The (110) surface of CrFe2Al (P4/mmm) (3.9 Å film) was studied in r²SCAN+SOC (remark: doubtful), where its work function Φ equals 4.66 eV. The (001) surface of Mg2La2Sb2N (I4/mmm) (8.0 Å film) was studied in GGA-PBEsol, where its work function Φ equals 2.01 eV. Within GGA-PBEsol, the (10-10) surface of CsC8 (P6/mmm) (17.2 Å film) is found to have a work function Φ of 2.83 eV. Within SOGGA, Pd₅Ge(110) surface (C2/m) (8.9 Å thick film) is found to have a work function Φ of 5.01 eV. Within SOGGA, Mn₂Fe₂Co(010) surface (Fmmm) (3.9 Å thick film) is found to have a work function Φ of 4.86 eV. ScAu₃(001) surface (Pmmn) (10.0 Å thick film) was studied in TM, where its work function Φ equals 4.44 eV. Ti₂NbCN₂(110) surface (I4mm) (4.3 Å thick film) was studied in GGA-PBEsol, where its work function Φ equals 3.00 eV. Within BEEF-vdW, BaIr₂PdGa₄(112̄0) surface (R3̄m) (10.6 Å thick film) is found to have a work function Φ of 3.98 eV.